{"formula": "Co3Ga4", "sg": "R-3m", "xc": "r²SCAN", "maximum phonon frequency [cm-1]": 292, "average phonon wavenumber [cm-1]": 184, "TD derived from the average phonon frequency [K]": 353, "width of the largest phonon bandgap [cm-1]": 0, "ZPVE [meV/atom]": 34.2, "cV(298 K) [kJ/(kg K)]": 0.357}
{"formula": "Sm3SbO3", "sg": "C2/m", "case": "at 600 K", "xc": "r²SCAN", "κph ∥ a [W/m·K]": 1.2, "κL,b [W/m·K]": 2.0, "lattice thermal conductivity along [001] [W/m·K]": 1.1}
{"formula": "Y3Au3Bi4", "sg": "I-43d", "xc": "r2SCAN and r2SCAN+rVV10", "ε(0)": 37.7}
{"formula": "double perovskite LiLa2MoO6", "xc": "r2SCAN+U", "1D u_rms(Li) at 0 K [angstrom]": 0.091, "1D u_rms(La) at 0 K [angstrom]": 0.035, "1D u_rms(Mo) at 0 K [angstrom]": 0.032, "1D u_rms(O) at 0 K [angstrom]": 0.059}
{"formula": "Zn3WN4", "sg": "I-42m", "case": "conduction electrons", "xc": "r2SCAN + SOC", "thermopower at 300 K for a doping level of 1e+18 cm⁻³ [μV K⁻¹]": -553, "thermopower at 300 K for a doping level of 1e+19 cm⁻³ [μV K⁻¹]": -357, "thermopower at 300 K for a doping level of 1e+20 cm⁻³ [μV K⁻¹]": -177, "thermopower at 300 K for a doping level of 1e+21 cm⁻³ [μV K⁻¹]": -52}
{"formula": "Ge(TeO3)2", "sg": "P21/c", "xc": "r²SCAN", "remark": "without LO-TO splitting", "highest phonon wavenumber at q = 0 (without LO–TO splitting) [cm-1]": 795}
{"formula": "Sc2Ni2Sn", "sg": "P4/mbm", "xc": "r²SCAN", "1D u_rms(Sc) at 298 K [angstrom]": 0.085, "1D u_rms(Ni) at 298 K [angstrom]": 0.096, "1D u_rms(Sn) at 298 K [angstrom]": 0.081}
{"formula": "InAlWO6", "sg": "P-31c", "xc": "r²SCAN", "first moment of the normalized indium partial phonon density of states [cm-1]": 161, "first moment of the normalized aluminum partial phonon density of states [cm-1]": 409, "first moment of the normalized tungsten partial phonon density of states [cm-1]": 190, "first moment of the normalized oxygen partial phonon density of states [cm-1]": 489}